Calculated properties

## monoclinic Ti₃Bi₄O₁₂
DFT-r2SCAN results
phonon frequency ω of the mode with the highest Raman intensity: 278 cm-1
strongest Raman peak area as % of total spectral area: 5
absolute Raman scattering efficiency of the strongest line: 260 ×10⁻⁹ per cm per sr
summed Raman efficiency ΣS_i (all peaks): 4900 ×10⁻⁹ per cm per sr
average electronic contribution to the dielectric constant: 6.24